First-principles data

## wurtzite gallium mononitride (P6₃mc, hexagonal), Tc on the Ga site, charge +2, spin 1, about C3v symmetry, nucleus: N with 1 Tc at 1.90 Å and 3 Ga at 2.02 to 2.04 Å, 1.9 Å from the atom with the most spin, mean of 3 alike
HSE06 results
isotropic ¹⁴N hfcc: -1.31 MHz
¹⁴N anisotropic hyperfine constant b (A∥ = a + 2b): -1.49 MHz
¹⁴N nuclear quadrupole coupling constant: 0.61 MHz
η: 0.36
net spin within the atom's Voronoi cell: 0.073 electrons
l = 1 component of the spin population in the atom's PAW sphere: 0.030 electrons

## h-boron nitride (P6₃/mmc, hexagonal), pair made of Be on the B site and Be on the B site, at the measured lattice, charge -1, spin 1/2, about C2 symmetry, nucleus: N with 1 B at 1.41 Å and 2 Be at 1.58 Å, with the most spin
PBEsol on HSE06 geometries results
isotropic ¹⁴N hfcc: 9.81 MHz
¹⁴N anisotropic hyperfine constant b (A∥ = a + 2b): 27.1 MHz
¹⁴N nuclear quadrupole coupling constant: 4.84 MHz
net spin within the atom's Voronoi cell: 0.543 electrons

## wurtzite aluminium nitride, Ag on the Al site, charge 0, spin 1, about C1 symmetry, nucleus: N with 3 Al at 1.87 to 1.89 Å and 1 Ag at 2.17 Å, with the most spin
PBEsol on HSE06 geometries results
isotropic ¹⁴N hfcc: 6.89 MHz
¹⁴N anisotropic hyperfine constant b (A∥ = a + 2b): 8.88 MHz
¹⁴N nuclear quadrupole coupling constant: 3.45 MHz
net spin within the atom's Voronoi cell: 0.388 electrons